Calculated properties

When Nb at the Σ5 (310)[001] symmetric tilt grain boundary in bcc Mo (one solute atom per 0.78 nm²) is calculated with DFT (PBEsol) (remark: only its sign in r2SCAN was checked against measurements), the Rice-Wang ΔW_sep per solute, most favorable free-surface site on either side of the fracture (< 0 embrittling) is -0.15 eV.
When Ag-doped Σ9 (114)[11̄0] symmetric tilt grain boundary of fcc Cu (one impurity atom per 1.08 nm²) is calculated with RPBE (remark: only its sign in r2SCAN was checked against measurements), the Rice-Wang ΔW_sep per solute, most favorable free-surface site on either side of the fracture (< 0 embrittling) is -0.25 eV.